First-principles data

Compound, Case, Functional, "Harmonic wavenumber (64-site cell, one k-point) [cm-1]"
silicon-I, "H_i-Bi_Si complex, charge 0, C3v symmetry, local vibrational mode: the 2nd highest of 2, a bend or wag of H across its bond to Si, 2-fold degenerate", HSE06 at r²SCAN's lattice, 832